DFT (PBEsol) predicts that Ge2Sn3C3 (space group Pm) (+1.5% uniaxial deformation along [100]) has a V/N of 17.8 Å3/atom.
EAM (force field) predicts that Fe3Pt2Pd3 (space group P-4m2) has a C44 of 91.64 GPa, a Poisson's ratio (Hill) of 0.374, a longitudinal acoustic velocity (polycrystalline average) of 4.648 km s⁻¹, an aggregate shear-wave velocity VS of 2.085 km s⁻¹ and a θD from the mean sound velocity of 294.7 K.